{"compound": "Zr2Mo2CN", "space_group": "P2/m, monoclinic", "method": "SevenNet-0 (machine-learned potential)", "formation energy from the elements [eV atom⁻¹]": -0.66}
{"compound": "Zn2Al", "space_group": "C2/m, monoclinic", "method": "optB88-vdW", "remark": "doubtful: it includes the strain energy of another functional's geometry", "formation energy from the elements [eV atom⁻¹]": 0.04}
{"compound": "RhPt2Zn3", "space_group": "P4/mmm, tetragonal", "method": "MACE-MPA-0 (machine-learned potential)", "formation energy from the elements [eV atom⁻¹]": -0.51}
{"compound": "InGa5NPBi4", "space_group": "Pmm2, orthorhombic", "method": "MACE-MPA-0 (machine-learned potential)", "formation energy from the elements [eV atom⁻¹]": -0.03}
{"compound": "CsBeBr3", "space_group": "Cmc21, orthorhombic", "method": "LDA", "remark": "doubtful: it relaxed to a cell whose proportions differ from the given one's by over 8%", "formation energy from the elements [eV atom⁻¹]": -1.67}
{"compound": "Sc2ZrN3", "space_group": "P-3m1", "method": "rMS-RPBEl", "formation energy from the elements [eV atom⁻¹]": -1.79}
{"compound": "Hg2Ge2P3Sb", "space_group": "C2, monoclinic", "method": "r2SCAN", "formation energy from the elements [eV atom⁻¹]": 0.05}
{"compound": "Nb4C3N", "space_group": "Cmmm, orthorhombic", "method": "r2SCAN+SOC", "formation energy from the elements [eV atom⁻¹]": -0.83}